formula, space group, case, method, mean outward relaxation of the nearest neighbours around the defect [Å], largest displacement of a host atom [Å]
ordered W0.5Mo0.5S2, No. 164, "neutral V_{W}, 36-atom simulation cell", rVV10, -0.001, 0.333
tetragonal SrC2, No. 139, "neutral V_{C}, 24-atom simulation cell", GGA-PBE, -0.333, 0.333
ScBi2AlO6, No. 146, "neutral Sc_{Bi} (site 2 of 2), 30-atom simulation cell", GGA-PBE, -0.188, 0.334
Li6AgZn, No. 166, "neutral Li_{Ag}, 32-atom simulation cell", GGA-PBEsol, 0.083, 0.083
PtSSe, No. 12, "neutral V_{S}, 36-atom simulation cell", PBE+D3(BJ), -0.006, 0.086
Sn3GeO8, Cmmm, "neutral O vacancy (site 2 of 3), 24-atom cell", GGA-PBEsol, -0.154, 0.620
Cd5ZnSe3Te3, No. 8, "neutral Se_{Te} (next to 3 Cd and 1 Zn), 36-atom simulation cell", r²SCAN, -0.133, 0.153
Sn2SiGe7, Cm, "neutral Sn vacancy (next to 3 Ge and 1 Si), 30-atom cell", r²SCAN, -0.332, 0.510
ScGaAl2N4, P3m1, "neutral N vacancy (next to 3 Ga and 1 Sc), 32-atom cell", GGA-PBEsol, -0.077, 0.157
Th2Ni17, No. 194, "neutral V_{Th} (18-fold site), 38-atom simulation cell", r²SCAN, -0.016, 0.037
rutile TiO2, -, "neutral V_{Ti}, 24-atom simulation cell", r²SCAN, 0.159, 0.488
TiHfCN, R3m, "neutral Hf vacancy, 28-atom cell", GGA-PBE, 0.090, 0.110
Li2MgAg4Zn, R-3m, "neutral Li-on-Mg antisite, 32-atom cell", GGA-PBE, -0.029, 0.064
MgSnO2, No. 6, "neutral V_{O} (site 4 of 6), 24-atom simulation cell", r2SCAN+D3(BJ), 0.014, 0.046
Hf2ZrS4Se2, C2/m, "neutral S-on-Se antisite, 27-atom cell", PBE+D3(BJ), -0.029, 0.034
Mg4CdZnO6, P-3m1, "neutral Cd-on-Mg antisite (site 2 of 2), 48-atom cell", GGA-PBEsol, 0.122, 0.131